DFT results

When Na4Li2ZnGa2 in Cm is calculated with DFT-PBEsol, the average distance from Na to its 10 nearest neighbors is 3.241 Å and the average distance from Li to its 10 nearest neighbors is 3.207 Å.